Compound, Symmetry, System, Theory, Result, expt.
MoAl3, C2/m, Mo 3d5/2 core level, HSE06, binding energy below the Fermi energy 226.09 eV, -
EuHg, Pm-3m, -, r²SCAN+U, Néel temperature 150 K; mean-field estimate of the ordering temperature 175 K; TCW -28 K; energy width of the spin-wave spectrum 19 meV; maximum magnon velocity 6.4 km/s; velocity of the slowest spin waves 4.2 km/s, Curie-Weiss temperature = 11 K (CsCl type)